* Fe3Ni7 [C2/m], +4.5% biaxial strain in the (001) plane: r2SCAN density of states within about 0.2 eV of the Fermi level 0.574 states/eV per atom, spin polarisation near the Fermi level -52.78 %, largest spin moment on one atom 3.256 μB, energy relative to the unstrained cell 44.07 meV/atom, mean in-plane stress, positive in tension 13.33 GPa
* Zr3Se2Te4 [No. 164], (0001) in-plane biaxial strain of -2.25%: r2SCAN+rVV10 density of states within about 0.2 eV of the Fermi level 0.260 states/eV per atom, mean in-plane stress, positive in tension -2.132 GPa
* TiMoCo6 [No. 187], (0001) in-plane biaxial strain of -1%: SCAN density of states within about 0.2 eV of the Fermi level 0.726 states/eV per atom
* Sc6O [No. 162], -3.6% (0001) biaxial strain, out-of-plane dimension fixed: r2SCAN density of states within about 0.2 eV of the Fermi level 1.399 states/eV per atom, energy relative to the unstrained cell 33.87 meV/atom, mean in-plane stress, positive in tension -7.570 GPa